Calculated properties

Within HSE06+SOC, holes in monoclinic zirconium pyroarsenate [#15] is found to have a thermoelectric power (TEP) at 600 K with doping of 1e+18 per cubic centimetre of 767 μV/K, a thermoelectric power (TEP) at 600 K with doping of 1e+19 per cubic centimetre of 569 μV/K, a thermoelectric power (TEP) at 600 K with doping of 1e+20 per cubic centimetre of 371 μV/K and a thermoelectric power (TEP) at 600 K with doping of 1e+21 per cubic centimetre of 180 μV/K. Holes in trigonal CaTiTeO6 [#163] was studied in HSE06+SOC (remark: The holes are so heavy that they may hop rather than move in bands, which the calculation assumes), where its thermoelectric power (TEP) at 600 K with doping of 1e+18 per cubic centimetre equals 856 μV/K, its thermoelectric power (TEP) at 600 K with doping of 1e+19 per cubic centimetre equals 657 μV/K, its thermoelectric power (TEP) at 600 K with doping of 1e+20 per cubic centimetre equals 459 μV/K and its thermoelectric power (TEP) at 600 K with doping of 1e+21 per cubic centimetre equals 259 μV/K. Holes in tetragonal potassium tetrachloroplatinate(II) [#123] was studied in r²SCAN+SOC, where its thermoelectric power (TEP) at 600 K with doping of 1e+18 per cubic centimetre equals 777 μV/K, its thermoelectric power (TEP) at 600 K with doping of 1e+19 per cubic centimetre equals 578 μV/K, its thermoelectric power (TEP) at 600 K with doping of 1e+20 per cubic centimetre equals 380 μV/K and its thermoelectric power (TEP) at 600 K with doping of 1e+21 per cubic centimetre equals 178 μV/K. Electrons in rhombohedral RbAuF6 [#148] was studied in HSE06+SOC (remark: The electrons are so heavy that they may hop rather than move in bands, which the calculation assumes), where its thermoelectric power (TEP) at 600 K with doping of 1e+18 per cubic centimetre equals -871 μV/K, its thermoelectric power (TEP) at 600 K with doping of 1e+19 per cubic centimetre equals -672 μV/K, its thermoelectric power (TEP) at 600 K with doping of 1e+20 per cubic centimetre equals -474 μV/K and its thermoelectric power (TEP) at 600 K with doping of 1e+21 per cubic centimetre equals -274 μV/K. Holes in tetragonal BaSrCu2Se2F2 [#99] was studied in r²SCAN+SOC, where its thermoelectric power (TEP) at 600 K with doping of 1e+18 per cubic centimetre equals 680 μV/K, its thermoelectric power (TEP) at 600 K with doping of 1e+19 per cubic centimetre equals 482 μV/K, its thermoelectric power (TEP) at 600 K with doping of 1e+20 per cubic centimetre equals 288 μV/K and its thermoelectric power (TEP) at 600 K with doping of 1e+21 per cubic centimetre equals 110 μV/K. Within r²SCAN+SOC, electrons in BaGeN2 [Cmce] is found to have a thermoelectric power (TEP) at 600 K with doping of 1e+18 per cubic centimetre of -464 μV/K, a thermoelectric power (TEP) at 600 K with doping of 1e+19 per cubic centimetre of -272 μV/K, a thermoelectric power (TEP) at 600 K with doping of 1e+20 per cubic centimetre of -126 μV/K and a thermoelectric power (TEP) at 600 K with doping of 1e+21 per cubic centimetre of -91 μV/K. Holes in monoclinic Be2Ge2As3P [#5] was studied in r²SCAN+SOC (remark: The undoped crystal's own electrons and holes change the coefficient by 10 μV/K or more up to 10¹⁸ per cm³ at 900 K, and the second set's often at heavier doping and lower temperature too. Those values hang on the gap, and on giving electrons and holes the same relaxation time. r2SCAN usually makes a gap too narrow. HSE06 gives these bands a gap of 1.24 eV), where its thermoelectric power (TEP) at 600 K with doping of 1e+18 per cubic centimetre equals 542 μV/K, its thermoelectric power (TEP) at 600 K with doping of 1e+19 per cubic centimetre equals 349 μV/K, its thermoelectric power (TEP) at 600 K with doping of 1e+20 per cubic centimetre equals 181 μV/K and its thermoelectric power (TEP) at 600 K with doping of 1e+21 per cubic centimetre equals 69 μV/K. Electrons in CuPt-ordered InGaAs2 [R3m] was studied in HSE06+SOC, where its thermoelectric power (TEP) at 600 K with doping of 1e+18 per cubic centimetre equals -205 μV/K and its thermoelectric power (TEP) at 600 K with doping of 1e+19 per cubic centimetre equals -82 μV/K. Within r²SCAN+SOC, holes in cervantite (diantimony tetroxide) is found to have a thermoelectric power (TEP) at 600 K with doping of 1e+18 per cubic centimetre of 745 μV/K, a thermoelectric power (TEP) at 600 K with doping of 1e+19 per cubic centimetre of 547 μV/K, a thermoelectric power (TEP) at 600 K with doping of 1e+20 per cubic centimetre of 350 μV/K and a thermoelectric power (TEP) at 600 K with doping of 1e+21 per cubic centimetre of 164 μV/K. Electrons in cubic lead polonide [#225] was studied in HSE06+SOC, where its thermoelectric power (TEP) at 600 K with doping of 1e+18 per cubic centimetre equals 53 μV/K, its thermoelectric power (TEP) at 600 K with doping of 1e+19 per cubic centimetre equals 41 μV/K, its thermoelectric power (TEP) at 600 K with doping of 1e+20 per cubic centimetre equals -63 μV/K and its thermoelectric power (TEP) at 600 K with doping of 1e+21 per cubic centimetre equals -52 μV/K. Within HSE06+SOC, electrons in monoclinic RbVO2(SO4)·3H2O [#4] (remark: The electrons are so heavy that they may hop rather than move in bands, which the calculation assumes) is found to have a thermoelectric power (TEP) at 600 K with doping of 1e+18 per cubic centimetre of -791 μV/K, a thermoelectric power (TEP) at 600 K with doping of 1e+19 per cubic centimetre of -592 μV/K, a thermoelectric power (TEP) at 600 K with doping of 1e+20 per cubic centimetre of -394 μV/K and a thermoelectric power (TEP) at 600 K with doping of 1e+21 per cubic centimetre of -190 μV/K. Within HSE06+SOC, holes in orthorhombic zinc tantalate [#44] is found to have a thermoelectric power (TEP) at 600 K with doping of 1e+18 per cubic centimetre of 727 μV/K, a thermoelectric power (TEP) at 600 K with doping of 1e+19 per cubic centimetre of 529 μV/K, a thermoelectric power (TEP) at 600 K with doping of 1e+20 per cubic centimetre of 332 μV/K and a thermoelectric power (TEP) at 600 K with doping of 1e+21 per cubic centimetre of 145 μV/K.